## Ti-Co-Pt compound Ti$_6$Co$_2$Pt (space group Immm, no. 71)
r2SCAN meta-GGA results
states at Fermi level with spin-orbit coupling: 0.87 per eV per atom
cohesive energy with spin-orbit coupling: 5.07 eV/atom

## Ni-Zn-Sn compound Ni$_8$Zn$_2$Sn (space group C2/m, no. 12)
r2SCAN meta-GGA results
states at Fermi level with spin-orbit coupling: 0.74 per eV per atom

## La-Mg-Pt-Zn compound LaMgPtZn$_2$ (space group Imm2, no. 44)
r2SCAN meta-GGA results
states at Fermi level with spin-orbit coupling: 0.57 per eV per atom
cohesive energy with spin-orbit coupling: 3.36 eV/atom

## Li-Ce-Sn compound LiCeSn$_2$ (space group Cmcm, no. 63)
r2SCAN meta-GGA results
states at Fermi level with spin-orbit coupling: 0.39 per eV per atom

## Hf-Cr-In compound HfCrIn$_5$ (space group P4/mmm, no. 123)
r2SCAN meta-GGA results
states at Fermi level with spin-orbit coupling: 0.35 per eV per atom

## Sr2RhIrZn6 (space group R-3m)
r2SCAN meta-GGA results
states at Fermi level with spin-orbit coupling: 0.31 per eV per atom

## Hf$_4$CAs$_2$N (space group P$\bar{3}$m1, no. 164)
r2SCAN meta-GGA results
states at Fermi level with spin-orbit coupling: 0.33 per eV per atom

## La-Ag-Au compound La$_6$Ag$_5$Au (space group Cmmm, no. 65)
r2SCAN meta-GGA results
states at Fermi level with spin-orbit coupling: 0.79 per eV per atom

## La-Pt-Au-Al compound LaPtAuAl$_2$ (space group P4/nmm, no. 129)
r2SCAN meta-GGA results
states at Fermi level with spin-orbit coupling: 0.60 per eV per atom

## Pt-Al-Sn compound Pt$_5$AlSn (space group P4/mmm, no. 123)
r2SCAN meta-GGA results
states at Fermi level with spin-orbit coupling: 0.45 per eV per atom

## CrPd3Au (space group C2/c)
r2SCAN meta-GGA results
states at Fermi level with spin-orbit coupling: 0.92 per eV per atom

## Ta-Rh-In compound TaRh$_5$In$_4$ (space group P4/mmm, no. 123)
r2SCAN meta-GGA results
states at Fermi level with spin-orbit coupling: 0.49 per eV per atom

## Mg-Ir compound Mg$_2$Ir (space group Cmcm, no. 63)
r2SCAN meta-GGA results
states at Fermi level with spin-orbit coupling: 0.28 per eV per atom
cohesive energy with spin-orbit coupling: 3.60 eV/atom

## Pd-Au-Bi compound PdAu$_2$Bi (space group F$\bar{4}$3m, no. 216)
r2SCAN meta-GGA results
states at Fermi level with spin-orbit coupling: 0.25 per eV per atom

## V-Pt-Sn compound VPt$_{12}$Sn$_3$ (space group P4/mmm, no. 123)
r2SCAN meta-GGA results
states at Fermi level with spin-orbit coupling: 0.43 per eV per atom

## Pt2Zn (space group P2/m)
r2SCAN meta-GGA results
states at Fermi level with spin-orbit coupling: 0.47 per eV per atom
cohesive energy with spin-orbit coupling: 4.35 eV/atom